{"compound": "a-SiO2 slab with 4.1 surface OH per nm²", "system": "MoO2Cl2 adsorbed on a full inhibitor layer of (diethylamino)trimethylsilane (bound by SiMe3(NEt2) + H* → SiC3H9* + C4H11N; 2.8 per nm²), 1.45 nm² of surface per supercell", "method": "transition-state theory on ωB97M-V//r2SCAN+rVV10", "remark": "not checked against measurements; one patch of a glass that a learned potential made; the slab has a lower form; with estimated vibrations", "250 °C rate constant for desorption as the intact molecule, as log10(k/s⁻¹)": 12.8}
{"compound": "regular Si-O bond near the interface of HfO2/SiO2 on Si(001)", "system": "1.7 Å into the amorphous SiO2 from interface 1, the upper (001) face of Si against SiO2, total charge 0, reaction: among the atoms of Si-O + H2, a step that breaks Hf-H and H-H and forms O-H and Si-H", "method": "r2SCAN + transition-state theory with a kT/h prefactor", "remark": "one path at one site in one model; a more direct path may be much lower; not checked against measurements", "log10 of the zero-point-energy-corrected forward reaction frequency in Hz (s⁻¹) at 125 °C": -25.3, "log10 of the zero-point-energy-corrected forward reaction frequency in Hz (s⁻¹) at 400 °C": -9.4, "decadic logarithm of the ZPVE-corrected rate constant of the reverse reaction in s⁻¹ at 125 °C": 2.4, "decadic logarithm of the ZPVE-corrected rate constant of the reverse reaction in s⁻¹ at 400 °C": 6.9}